optPBE-vdW run on Cd4HgO5 (space group C2/m), (100) surface, 4.8 Å film finished: valence band maximum below the vacuum level = 4.84 eV
DFT (PBEsol) run on Ge3SiC(010) surface (space group Cm, no. 8), 3.7 Å thin film finished: valence band maximum below the vacuum level = 4.90 eV
DFT (PBEsol) run on BaCu2Sb2Se6(010) surface (space group P-1, no. 2), 6.8 Å thin film finished: valence band maximum below the vacuum level = 5.32 eV
DFT (PBEsol) run on SnPtS2Se2, neutral tin vacancy in a sheet, supercell size: 36 atoms (remark: doubtful) finished: valence band maximum below the vacuum level = 5.29 eV
r²SCAN+rVV10 run on Ag2WSe4 (silver tungsten selenide), 2D form finished: valence band maximum below the vacuum level = 5.31 eV
MS2 run on GaBiTe2 (gallium bismuth telluride) (space group R-3m, no. 166), (10-10) slab, 7.6 Å thin film finished: valence band maximum below the vacuum level = 4.71 eV
TASK run on Ti2RuNiSb2 (titanium ruthenium nickel antimonide) (space group I-42d, no. 122), (110) slab, 6.3 Å thin film finished: valence band maximum below the vacuum level = 3.81 eV
DFT (PBEsol) run on InBr2 (indium bromide) (space group Pnna, no. 52), (001) slab, 15.5 Å thin film finished: valence band maximum below the vacuum level = 6.31 eV
DFT (PBEsol) run on CuGeNO(010) surface (space group Pmc21, no. 26), 13.5 Å thin film finished: valence band maximum below the vacuum level = 5.73 eV
DFT (r2SCAN) run on Sn5SSe4 (space group C2/m), (110) surface, 7.9 Å film finished: valence band maximum below the vacuum level = 4.58 eV
DFT (PBEsol) run on Fe2P2O7 (space group C2/m), (010) surface, 8.0 Å film (remark: doubtful: the cells may differ in a second way, such as a distortion that only some of them made, so their differences needn't come from the stated change) finished: valence band maximum below the vacuum level = 4.84 eV
PBEsol+D3(BJ) run on BaSiTe3(100) surface (space group P-1, no. 2), 22.6 Å thin film finished: valence band maximum below the vacuum level = 4.65 eV
hybrid DFT (HSE06) run on ZnSiO3(010) surface (space group Pnc2, no. 30), 3.6 Å thin film finished: valence band maximum below the vacuum level = 7.22 eV
AM05 run on MgCuAs (magnesium copper arsenide) (space group P3m1, no. 156), (11-20) slab, 4.1 Å thin film finished: valence band maximum below the vacuum level = 4.51 eV
hybrid DFT (HSE06) run on AgCoF4 (silver cobalt fluoride) (space group Cmmm, no. 65), (010) slab, 14.5 Å thin film (remark: not the ground state) finished: valence band maximum below the vacuum level = 8.57 eV
DFT (r2SCAN) run on PbCd3Se2Te2(010) surface (space group Amm2, no. 38), 15.1 Å thin film finished: valence band maximum below the vacuum level = 5.39 eV
hybrid DFT (HSE06) run on Pb3Se2Te (space group P-3m1), (11-20) surface, 6.6 Å film finished: valence band maximum below the vacuum level = 4.59 eV
hybrid DFT (HSE06) run on ReOF2, 2D form finished: valence band maximum below the vacuum level = 7.49 eV
DFT (r2SCAN) run on vacancy-ordered double perovskite Rb2PdBr6(110) surface (space group Fm-3m, no. 225), 14.6 Å thin film finished: valence band maximum below the vacuum level = 6.72 eV
HISS run on Pb4CdTe5 (lead cadmium telluride) (space group C2/m, no. 12), (100) slab, 7.7 Å thin film finished: valence band maximum below the vacuum level = 5.08 eV
DFT (PBEsol) run on NiSiO3 (space group C2/c), (001) surface, 7.3 Å film (remark: doubtful: the cells may differ in a second way, such as a distortion that only some of them made, so their differences needn't come from the stated change) finished: valence band maximum below the vacuum level = 5.86 eV
GAM run on KZnSb (potassium zinc antimonide) (space group P63/mmc, no. 194), (11-20) slab, 6.7 Å thin film finished: valence band maximum below the vacuum level = 3.76 eV
DFT (PBEsol) run on RbSnInCl6 (rubidium tin indium chloride) (space group P312, no. 149), (11-20) slab, 7.0 Å thin film finished: valence band maximum below the vacuum level = 6.78 eV
hybrid DFT (HSE06) run on SrCaCu2As2 (space group P-3m1), (11-20) surface, 4.2 Å film finished: valence band maximum below the vacuum level = 4.07 eV